Computed values

Calculations on Ir3B2 (R-3c) with DFT (r2SCAN) yield a total magnetic moment per atom of 0.0 μB per atom.